Calculated properties

Ag3Cd2HgP3S12 (C2, monoclinic) | r²SCAN | calculated band gap: 2.0 eV
CaCoF4 (I41/a, tetragonal), (101) face, 9.4 Å film | HISS | calculated band gap: 6.4 eV
Sn2NiF6 (P-3, trigonal), (10-10) face, 15.2 Å film | PBEsol+DMFT | calculated band gap: 4.8 eV
HfPtS4 (C2/m), sheet, 2 layers | LDA | calculated band gap: 0.7 eV